Calculated properties

PW6B95-D3(BJ)//ωB97X-D3(BJ) run on gas-phase protolysis Pt(MeCp)(CH3)(NH2)2 + NH3 → Pt(MeCp)(NH2)3 + CH4 (remark: the same calculation in ωB97M-V missed its lab check on transition metals' reaction enthalpies; a ground state's spin is unsure) finished: heat of reaction ΔH at 298 K = 28.0 kJ mol⁻¹